formula  space group  system  method  remark  result
SiCl$_3$  R$\bar{3}$  biaxially strained by -2.4% in the (0001) plane, cell otherwise fixed  HLE17  doubtful  hole effective mass (harmonic mean over directions) 3.463 mₑ
UPtAs2  P4/nmm  -  DFT (PBEsol)  -  mean density of states in a window of roughly ±0.2 eV centred on E$_F$ 1.476 states/eV per atom; spin polarization near the Fermi level 73.20 %; max. atomic spin moment m$_s$ 1.052 μ_B
Rh2Al3  P-3m1  -  TM  -  mean atomic volume 15 Å3/atom
Ga$_4$AlBAs$_6$  P3m1  biaxially strained by +1% in the (11$\bar{2}$0) plane  DFT (r2SCAN)  -  mean atomic volume 22 Å3/atom
Ta$_2$P  Pnma  -  AM05  doubtful: it includes the strain energy of another functional's geometry  formation enthalpy -0.8 eV per atom
FePt$_6$Ni  P4/mmm  biaxially strained by -1% in the (001) plane  WC  -  net magnetization 0.6 Bohr magnetons per atom
MgTi3C  Pm-3m  -  PBEsol+DMFT  -  maximum long-time d-shell magnetic moment in the paramagnetic phase 0.141 μ_B; largest instantaneous d-electron local moment 1.643 μ_B; quasiparticle mass renormalisation 1.208
Cr$_3$Fe  Cmcm  -  PBEsol+DMFT  -  maximum long-time d-shell magnetic moment in the paramagnetic phase 0.955 μ_B; largest instantaneous d-electron local moment 2.010 μ_B; quasiparticle mass renormalisation 1.818
HfTiAu$_8$Zn$_6$  Cmmm  ε_[100] = +1.2%, uniaxial  DFT (PBEsol)  -  mean density of states in a window of roughly ±0.4 eV centred on E$_F$ 0.443 states/eV per atom; strain energy per atom 0.444 meV/atom; longitudinal stress in uniaxial tension (+) or compression (−) 0.674 GPa
SnCl$_3$Br  Pmn2$_1$  -  HSE06+D3(BJ)  -  calculated minimum direct energy gap 4.343 eV
TiRh$_7$  Fm$\bar{3}$m  biaxially strained by +1% in the (110) plane  DFT (r2SCAN)  doubtful: the k-mesh, or the interpolation on it, may be too coarse  mean density of states in a window of roughly ±0.2 eV centred on E$_F$ 0.865 states/eV per atom
CsH3Cd2S2O10  C2/m  -  HLE17  doubtful  hole effective mass (harmonic mean over directions) 3.380 mₑ
Li$_4$RhAg$_3$  R$\bar{3}$m  -  hybrid DFT (HSE06)  -  formation enthalpy -0.2 eV per atom
GaAlNSb  Pmn2$_1$  -  optB88-vdW  -  formation enthalpy -0.3 eV per atom
MoIr$_3$Al$_2$  P4/mmm  -  DFT (PBEsol)  -  elastic constant C$_{33}$ 369.3 GPa; elastic constant C$_{44}$ 184.0 GPa; Poisson's ratio (Voigt–Reuss–Hill average) 0.267; speed of sound (longitudinal, polycrystalline) 5.718 km s⁻¹; isotropic aggregate V$_S$ 3.225 km s⁻¹; Debye temperature from elastic constants 445.5 K
BaSrCl$_4$  P4/mmm  biaxially strained by +2.4% in the (110) plane, cell otherwise fixed  DFT (r2SCAN)  -  electron effective mass m* 0.51 mₑ
Rb$_2$Ge$_2$Se$_5$  P2$_1$/c  -  vdW-DF-C09  -  mean atomic volume 33 Å3/atom
c-Si  -  -  optPBE-vdW  -  median optical transition energy 3.810 eV; energy relative to the P43212 phase -190.1 meV/atom
Cs$_6$H$_4$ClF  C2/m  -  DFT (PBEsol)  -  bulk modulus B$_0$ 12 GPa
HfTaSnS6  Cm  -  rVV10  -  formation enthalpy -1.1 eV per atom
Cu$_2$Sc$_4$AsPSe$_4$  C222  -  PET-OMAD-S (machine-learned potential)  without LO-TO splitting  highest phonon wavenumber at q = 0 (without LO–TO splitting) 338 cm-1
MnFeNi$_4$Ga$_2$  P4/mmm  +3% uniaxial deformation along [001], cell otherwise fixed  SevenNet-0 (machine-learned potential)  -  strain energy per atom 6.222 meV/atom; longitudinal stress in uniaxial tension (+) or compression (−) 5.410 GPa
Ca3YNP2  Immm  -  PBEsol+SOC  -  calculated band gap 0.5 eV
TiMo3  R-3m  +3% biaxial strain in the (11-20) plane  DFT (r2SCAN)  -  unit-cell parameter c 2.875 Å; density ρ 8.639 g/cm³; avg. NN distance r$_{NN}$ 2.686 Å; shortest bond length from Mo to its first coordination sphere 2.686 Å; distance from Mo to its farthest first-shell neighbor 2.875 Å; strain perpendicular to the (11$\bar{2}$0) plane -2.947 %